DFT results

Formula  Case  Functional  Remark  Result
the aqueous equilibrium [Zn(H2O)6]²⁺ + CH3O3S⁻ ⇌ [Zn(CH3O3S)(H2O)5]⁺ + H2O  ligand, in any protonation state: methanesulfonate  r²SCAN-D4/SMD//B3LYP-D4 with no outer waters  the same calculation in ωB97M-V/SMD missed its lab check; the method's mean absolute error on like measurements is 8.8 log units  log₁₀ K_bind (25 °C) 1.9
gas-phase reaction Si(CH3)2(N(CH3)2)2 + Si(O)(OSiH3)3 → Si(CH2)(CH3)(N(CH3)2)2 + Si(OH)(OSiH3)3  second reactant: a molecular model of a non-bridging oxygen, which is an Si-O radical; surface modeled: silica  ωB97X-D3(BJ)  -  S(TS) − S(separated reactants) at 298 K and 1 bar on the doublet spin surface -235.5 J/(mol K); zero-point energy correction to the activation enthalpy from separated reactants (doublet pathway) 0.1 kJ mol⁻¹